Computed values

SrPd2Al9 (I41/amd), (110) surface, ending in half a plane of SrAl over 2 Al by r2SCAN -> workfunction 3.82 eV
orthorhombic TlHCO₂ (Pnna), N-on-O substitution (NO), chemical potentials set by the host's decomposition products by r2SCAN with HSE06 band edges -> formation energy (EF = Eg/2) 2.44 eV
brannerite-type ZnV₂O₆, vanadium self-interstitial by r2SCAN with HSE06 band edges (remark: further charges may be stable) -> (5+/4+) charge transition level above the VBM 1.73 eV, (5+/4+) charge transition level below the CBM 2.09 eV, (4+/2+) charge transition level above the VBM 2.06 eV, (4+/2+) charge transition level below the CBM 1.76 eV
orthorhombic CsAsSe₂ (Pbca), As self-interstitial (Asᵢ), at the chemical potential limit most favorable to the defect by r2SCAN+rVV10 with HSE06 band edges (remark: further charges may be stable; From another starting structure this defect rearranged the whole cell, so a lower form exists, its energies are upper limits, and its levels may be wrong) -> formation energy (charge +3, Fermi level at VBM) 1.65 eV, formation energy (charge +2, Fermi level at VBM) 1.32 eV, formation energy (charge +1, Fermi level at VBM) 0.82 eV, formation energy (charge -1, Fermi level at VBM) 2.43 eV